compound	space group	system	functional	remark	result
reaction Rh(CH2CHCHCH2)(Cp)* → Rh(CH2CHCCH2)(Cp)* + H* on Rh(111)	-	-	harmonic transition-state theory on optB88-vdW//rev-vdW-DF2	the same calculation in rev-vdW-DF2 missed its lab check on barriers	log10(kf/s⁻¹) at 200 °C 5.8; log10(kf/s⁻¹) at 300 °C 6.9; log10(kf/s⁻¹) at 400 °C 7.8; log10(k_rev/s⁻¹) at 300 °C, per site at unit coverages 1.0; log10 of the reactive sticking probability at 300 °C 0.0
CO2 adsorbed on hydroxylated hexagonal La2O3(0001), with 10.0 OH per nm²	-	coverage 0.83 per nm², intact	r2SCAN+rVV10	not checked against measurements; one of several forms of this termination; the surface is metastable, as it has a lower form; a bond of the surface opens	electronic adsorption energy ΔE_ads, exothermic negative -1.53 eV
zincblende Si0.5Ge0.5	-	Ni_i diffusion, an ordered alloy, path: the lowest for long-range travel, charge 0	HSE06	not checked against measurements	E_mig 0.39 eV; ΔVm (> 0 if the migration barrier rises under compression) -2.8 Å^3; biaxial strain sensitivity of the activation energy for migration, (001) plane, tension positive, signed minimum over orientations 16 meV/%; biaxial strain sensitivity of the activation energy for migration, (001) plane, tension positive, signed maximum over orientations 25 meV/%; minimum strain derivative of the migration barrier over orientations, uniaxial stress along [110] (tensile strain positive) -2 meV/%; upper limit over orientations of the slope of hopping barrier versus tensile strain, uniaxial loading along [110] 26 meV/%
clean Cu(111)	-	reaction Ru(EtCp)2 → Ru(EtCp)* + EtCp* (Ru(EtCp)2 = bis(ethylcyclopentadienyl)ruthenium) at a full inhibitor layer of butylphosphonic acid (bound by BuPO3H2 → PC4H10O3* + ½ H2; 5.4 per nm²), less one molecule per cell,, at a gas pressure of 10 Pa, in a 1.48 nm² simulation cell	transition-state theory on r2SCAN+rVV10	not checked against measurements; a surface atom is drawn up, over an unknown barrier; from a constrained structure, not a true saddle; the inhibitors move aside, over an unknown barrier; the reference layer relaxed to a lower form; with estimated vibrations	log10 of the prefactor of the reaction from the adsorbed state in s⁻¹ at 250 °C 13.9; log10 of the surface reaction rate constant relative to the adsorbed state, k in s⁻¹, T = 250 °C -25.9
hexagonal ruthenium	P6_3/mmc	open [1-100] step on the (0001) surface, average of the two alternating single-layer steps on the unreconstructed stepped (11-28) surface with 5.4 Å wide terraces	LDA on rescaled PBEsol geometries	such dipoles came out smaller than the few measured ones	step dipole per period along the edge (positive values lower the work function) 0.381 D
the reaction cyclo[CCCHCH(O)CHCH]* → cyclo[CCCCHCH(O)CH]* + H* on Mo(110)	-	-	optB88-vdW//rev-vdW-DF2	the same calculation in rev-vdW-DF2 missed its lab check	ETS − EIS, with the adsorbed reactant as initial state 1.47 eV
a-In–Ga–Zn–O with cation ratio In:Ga:Zn = 5:1:3	-	O atom (bonded to 2 In and 1 Zn at 1.97 to 2.07 Å), sample 4, generated by quenching, no defect introduced	r2SCAN with semicore states	such values missed their lab check; a learned potential made the glass	¹⁷O NMR quadrupolar coupling parameter C_Q 5.03 MHz
V_O with added H near the a-Al2O3/a-InGaZn4O7 interface	-	at a depth of 1.9 Å in amorphous Al2O3 from interface 1	HSE06	one site in one model; one charge is only metastable; the passivant doesn't stay bonded at the defect; this method missed its lab check	E(+3/+1) − EV, with EV of amorphous InGaZn4O7 2.87 eV